* YLaO₂I₂ [Imma]: SevenNet-l3i5+D3(BJ) (machine-learned potential) V/N 24.9 Å³/atom
* AlInP₂ [P4̄m2], substitutional Mg impurity at the Al site, 1 in 8: DFT-PBE ΔE_sub 0.93 eV
* (110)-oriented chalcopyrite magnesium silicon phosphide surface, 16.2 Å film: DFT-PBEsol average nearest-neighbour interatomic distance 2.299 Å, z_max − z_min of the slab's atomic positions 15.01 Å, shortest interatomic distance 2.126 Å
* MgCaSr₂F₈ [I4/mmm]: DFT (LDA) V/N 13.2 Å³/atom
* (110)-oriented NbTaTiC₃ surface [I4mm], 6.6 Å film: DFT-PBE density of electronic states g(E) within roughly 0.2 eV on either side of the Fermi level 0.235 states/eV per atom
* (112̄0)-oriented ZnCdTe₂ surface [R3m], 9.0 Å film: DFT-PBE average nearest-neighbour interatomic distance 2.688 Å, z_max − z_min of the slab's atomic positions 7.559 Å, shortest interatomic distance 2.624 Å
* Cd4Se3S [P-43m], neutral Se vacancy, 32-atom cell, from the pure elements: DFT-PBE energy of formation 2.68 eV
* Al₂NP [R3̄m]: PET-OMAD-S (machine-learned potential) lowest optical phonon frequency at Γ (imaginary shown as negative) 230.5 cm-1
* gamma-Zn₁₁Co₂, neutral Co-on-Zn antisite (site 1 of 3), 26-atom cell: DFT-PBEsol (remark: doubtful) total spin magnetic moment of the cell 2.269 Bohr magnetons
* Al₂GaSbAs₂ [I4̄m2]: PBE+D3 calculated band-gap energy 0.92 eV
* Sn₆Ge₃Si₅ [Cm], substitutional Sb impurity at the Sn site (site 2 of 6), 8.33% Sb: DFT (r2SCAN) lattice parameter a 18.40 Å, unit-cell edge length b 4.256 Å, lattice parameter c 10.21 Å, average of the 4 shortest interatomic distances from the doping site 2.776 Å, change in average atomic volume 0.405 %
* fcc copper: revPBE density of electronic states g(E) within roughly 0.4 eV on either side of the Fermi level 0.284 states/eV per atom